{"compound": "hydroxylated (101) face of α-cristobalite SiO2 with 4.9 OH nm⁻² present as single silanols", "system": "band of the Si-O stretch of O bonded to Si and Sn (mixed with the Sn-O stretch of O bonded to Si and Sn; one mode per cell) at the reacting site after the step Sn-O-H* + HfCl4 → Sn-O-HfCl3* + HCl (earlier: SnCl4 binds at O-H and loses Cl as HCl, then H2O replaces the grafted group's Cl with OH, releasing HCl (three times)), 1.6 nm² per periodic cell", "method": "r2SCAN+rVV10", "remark": "the product may have lower forms", "mean length of the stretching bonds [Å]": 1.615, "Cartesian force constant between the bond's two atoms (along the bond) [eV/Å²]": 26.7, "share of the named motion in the band [%]": 70}